Si dangling bond (backed by two N and one O) with Sb in place of the Si near the interface of SiO2 on Si3N4, 0.7 Å from interface 2 on the amorphous Si3N4 side
functional: HSE06
remark: one site in one model; shallow levels aren't counted
energetically favored charge state with the Fermi level at the top of the valence band of amorphous Si3N4: 0.00 e
q at EF = E_CBM of amorphous Si3N4: -2 e